Calculated properties

OH-terminated amorphous SiO2 (4.1 OH nm⁻²), band of the O-H stretch of weakly hydrogen-bonded OH bonded to Si (one mode per cell) at the reacting site after the step O-H* + Si(nPr)Cl3 → O-Si(nPr)Cl2* + HCl, 1.5 nm² cell by r2SCAN+rVV10 (remark: such values missed their lab check in r2SCAN+rVV10; one small patch, and a learned potential made the glass; the product may have lower forms; rough for a hydrogen-bonded group) → anharmonic frequency (Morse estimate) 3460 1/cm
amorphous InGaZnO4 surface at a coverage of 6.9 OH per nm², C atom (in C5HF6O2; bonded to 3 F and C; one of 2 alike) of reacted hexafluoroacetylacetone (enol) (split into C5HF6O2 (on Ga) and H (on O)), coverage 0.86 per nm² by PBEsol ΔSCF on r2SCAN+rVV10 geometries (remark: its lab check passed, but had no case like this; one small patch, and a learned potential made the glass; the surface is metastable, as it has a lower form; other products may be lower; less sure, as electrons probably drifted into a level that the hole pulls down) → binding energy Eb of the carbon 1s level with respect to the vacuum level of the surface without adsorbates (calibrated to one measured line) 297.26 eV